DFT results

DFT (LDA) predicts that N on the Se site (NSe) (6-fold site) in Se4Ti3 [P63/m, no. 176] (1 of 16 replaced) (remark: doubtful: the average over energy may be far from the value at the Fermi level itself, and can even change the other way) has a D(E) averaged from about 0.4 eV below to about 0.4 eV above EF of 0.625 states/eV per atom. PBEsol+DMFT gives Fe3Mn2Pd [C2/m, no. 12] a computed band gap of 0.00 eV. optB88-vdW gives neutral interstitial Li (Li_i) in AsFrZn [P63/mmc, no. 194] (24-site supercell, all Δμ = 0 relative to the elemental phases) (remark: doubtful: it includes the strain energy of another functional's geometry) a defect formation enthalpy ΔHf of 1.20 eV. DFT (r2SCAN) gives a sheet of ZrTiS4 [P2/m] (1 layer) a computed band gap of 0.70 eV.